Simulation summary

- hydroxylated monoclinic ZrO2(001), with 7.5 bridging OH per nm², surface Zr atom (bonded to 6 O, and to N of the adsorbate; 1.0 Å below the adsorbate-free surface's top heavy atom) beside the adsorbed product of the step O-H* + Zr(NMe2)4 → O-Zr(NMe2)3* + HNMe2, coverage 0.93 per nm²: r2SCAN on r2SCAN+rVV10 geometries (remark: the product may have lower forms) ground-state QTAIM charge of Zr 2.64 e, atoms-in-molecules (AIM) charge on Zr with the core vacancy present and its charge counted 2.66 e